Computed values

P2ScZr [R-3m], -2.4% uniaxial strain parallel to [0001] by SG4 => cell volume per atom 17.7 A^3/atom
SeSn3Te2 [I4/mmm], in the Pb3SeTe2 lattice by WC (remark: without LO-TO splitting) => highest phonon wavenumber at q = 0 (without LO–TO splitting) 98 cm-1